DFT results

hafnium titanate [P2_1], (001) facet, film 5.0 angstroms in thickness / MS2 / CBM depth below vacuum 1.85 eV
SrCu2S2 [I4/mmm], (101) facet, film 10.7 angstroms in thickness / DFT-LDA / CBM depth below vacuum 4.09 eV
Pt3S2Se4 [C2/m], freestanding sheet, 2 monolayers / PBE+D3(BJ) / CBM depth below vacuum 4.60 eV
Sc5InN6 [C2/m], (100) facet, film 14.3 angstroms in thickness / DFT (PBE) / CBM depth below vacuum 2.89 eV
NaAgO [F-43m], (110) facet, film 3.9 angstroms in thickness / DFT (PBE) / CBM depth below vacuum 3.95 eV
SnZnSe2 [R3m], freestanding sheet, 2 monolayers / r2SCAN+D3(BJ) (remark: doubtful) / CBM depth below vacuum 3.95 eV
gallium mononitride, thin (110)-oriented layer, thickness ≈ 11 Å / PBE0@PBE / CBM depth below vacuum 3.53 eV
lanthanum copper oxyselenide [P4/nmm], (100) facet, film 4.0 angstroms in thickness / RPBE / CBM depth below vacuum 2.42 eV
InAlPAs [Pm], (010) facet, film 10.2 angstroms in thickness / DFT (PBEsol) / CBM depth below vacuum 4.45 eV
Ge2SSe [P2_1/m], freestanding sheet, 2 monolayers / HSE06@PBE / CBM depth below vacuum 3.34 eV
rutile titanium(IV) oxide [P4_2/mnm], (100) facet, film 9.2 angstroms in thickness / r2SCAN meta-GGA / CBM depth below vacuum 5.24 eV [lab value: TiO2 (rutile, P42/mnm): electron affinity 3.9 eV (approximate)]
ZnBi [Pbca], (001) facet, film 8.2 angstroms in thickness / DFT-LDA / CBM depth below vacuum 4.24 eV
Sc2SeTe2 [P-6m2], (11-20) facet, film 4.4 angstroms in thickness / DFT (PBEsol) / CBM depth below vacuum 4.64 eV
ScAlN2 [P3m1], (11-20) facet, film 8.3 angstroms in thickness / DFT (PBE) / CBM depth below vacuum 1.82 eV
monoclinic Cu2GeS3 [Cc], (010) surface, 16.7 Å film / DFT-LDA / CBM depth below vacuum 4.88 eV
SnMoO5 [P2_1/m], freestanding sheet, layer number N = 1 / vdW-DF-C09 / CBM depth below vacuum 5.83 eV
Ga2AlAs3 [P3m1], (11-20) surface, 8.0 Å film / PBE+D3(BJ) / CBM depth below vacuum 4.06 eV
In2AlAs3 [I-4m2], (100) facet, film 4.2 angstroms in thickness / HSEsol / CBM depth below vacuum 3.44 eV
InGaSe2 [P-3m1], freestanding sheet, 3 monolayers / DFT-LDA (remark: doubtful) / CBM depth below vacuum 5.02 eV
GeSi4C [P3m1], (11-20) surface, 3.6 Å film / DFT (PBEsol) / CBM depth below vacuum 4.46 eV
BaAl2Te4 [I422], (100) facet, film 12.7 angstroms in thickness / PBE+D4 / CBM depth below vacuum 3.56 eV
MgF2 [Pa-3], (001) surface, 7.4 Å film / DFT (PBEsol) / CBM depth below vacuum 2.64 eV
Cd3Hg2S4Se [R3m], (11-20) surface, 8.5 Å film / PBE0 / CBM depth below vacuum 4.06 eV
Hf2ZrS6 [C2/m], sheet, 2 layers / vdW-DF-C09 / CBM depth below vacuum 5.32 eV
A-type lanthanum sesquioxide, (0001) facet, film 18.6 angstroms in thickness / DFT (PBE) / CBM depth below vacuum 1.58 eV [lab value: La2O3 (P-3m1): electron affinity 1.9 eV]
Bi2InSbTe6, neutral Te monovacancy (V_Te) (next to 1 Bi and 2 Sb) in a sheet, simulation box of 20 atoms / DFT (PBE) (remark: doubtful) / CBM depth below vacuum 4.42 eV
Janus SnSSe, freestanding sheet, 3 monolayers / PBE+D3(BJ) (remark: doubtful) / CBM depth below vacuum 5.03 eV
CdI2-type GeI2 [P-3m1], sheet, 2 layers / r2SCAN+rVV10 / CBM depth below vacuum 3.66 eV
cubic germanium(II) telluride, (100) facet, film 18.0 angstroms in thickness / DFT (PBEsol) / CBM depth below vacuum 3.86 eV [lab value: GeTe (R3m): electron affinity 4.2 eV (2e+20 carriers per cm³, from Al-Al2O3-GeTe junction, tunnelling)]
2H-tungsten(IV) telluride, freestanding sheet, 3 monolayers / optB86b-vdW / CBM depth below vacuum 3.87 eV
2H-stannic sulfide [P-3m1], freestanding sheet, 5 monolayers / r2SCAN meta-GGA / CBM depth below vacuum 5.23 eV [lab value: SnS2 (P-3m1): electron affinity 4.16 eV (single crystal, 300 K, slight surface contamination, possible band bending, XPS and IPES)]
ScCu3In2O6 [C2/m], (010) surface, 14.8 Å film / DFT (PBEsol) / CBM depth below vacuum 3.73 eV